First-principles data

formula	symmetry	method	remark	heat of formation [eV/atom]
Ca4Mg2As2BiSb	Cm	PET-OMAD-S+D3(BJ) (machine-learned potential)	-	-1.0
ScTiIr	#189	HSE06 hybrid DFT	doubtful: it includes the strain energy of another functional's geometry	-0.9
CrTe2I	C2/m	r2SCAN+D3(BJ)	-	-0.5
PbGeSi16C2	Cm	SCAN+rVV10	doubtful: it includes the strain energy of another functional's geometry	0.3
V$_{2}$Al$_{3}$	#213	HSE06 hybrid DFT	doubtful: it includes the strain energy of another functional's geometry	-0.2
ordered Ba$_{2}$Zn$_{0.5}$Hg$_{0.5}$As$_{0.5}$P$_{1.5}$	#1	N12	doubtful: it includes the strain energy of another functional's geometry	-0.7
BaPd2P4	I4/mmm	r2SCAN meta-GGA	-	-0.8
CsMgH$_{3}$	#166	revTPSS	doubtful: it includes the strain energy of another functional's geometry	-0.3